Simulation summary

| Crystal | Space group | System | Method | Remark | Result |
|---|---|---|---|---|---|
| Co4AlGa2Ge | Pmmm | - | DFT (r2SCAN) | - | mean distance to the nearest neighbour 2.436 Å; lattice constant a 2.867 Å; lattice constant b 4.023 Å; lattice constant c 8.063 Å; mean distance from Ga to its 14 nearest neighbours 2.637 Å |
| MgTe | R-3m | +2% uniaxial strain along [11-20] | PET-OMat-S+D3(BJ) (machine-learned potential) | without LO-TO splitting | top optical phonon 259 cm⁻¹ |
| Al4GaPAs4 | R3m | - | DFT (r2SCAN) | without LO-TO splitting | top optical phonon 412 cm⁻¹ |
| HfSn2Se6 | C2/m | - | r²SCAN+rVV10 | without LO-TO splitting | top optical phonon 243 cm⁻¹ |
| TiRu3C | Pm-3m | in the ZrRu3C lattice | DFT-LDA | - | calculated band gap 0.00 eV |
| In2Ga5N6Sb | R3m | - | DFT (PBEsol) | - | density of states within about 0.4 eV of the Fermi level 0.095 states/eV per atom |
| Au2HgSnTe4 | I-42m | - | hybrid DFT (HSE06) | - | volume 33.2 Å³ per atom |
| GaAl2B2Sb5 | R3m | -1% uniaxial strain parallel to [0001] | r²SCAN0 | - | calculated band gap 0.99 eV |
| Nb2Ni3Co | R-3m | under 10 GPa | PET-MAD-S 1.6 (machine-learned potential) | without LO-TO splitting | top optical phonon 410 cm⁻¹ |
| AsPS3 | Pc | - | r²SCAN+D3(BJ)-ATM | - | mean electron mass 1.32 electron masses |
| Sc3Si | Pm-3m | - | TPSS | - | density of states within about 0.2 eV of the Fermi level 1.606 states/eV per atom; mean Fermi velocity 2.261 10⁵ m/s |
| CuIn2AsS2 | I-4m2 | - | vdW-DF2 | - | energy of formation -0.46 eV per atom |